Simulation summary

formula	space group	theory	average volume per atom [Å³/atom]
O6Pb3Si	R-3	MACE-MPA-0 (machine-learned potential)	13.1
Al4CoGe2La	R-3m	DFT-r2SCAN	19.4
Br2CdClCs	P21/m	MACE-MPA-0 (machine-learned potential)	38.1
In2S2Se	Imm2	BEEF-vdW	29.3